SG4 predicts that a neutral titanium vacancy defect (Vac(Ti)) (site 3 of 3) in HfTi6SiC4 in P-6m2, hexagonal (pure-element reservoirs, 48-atom supercell) (remark: doubtful: it includes the strain energy of another functional's geometry) has a defect formation energy of 7.94 eV.
r²SCAN gives La2CuPd5Ni4 in Cmmm, orthorhombic a density of states within about 0.4 eV of the Fermi level of 0.914 states/eV per atom.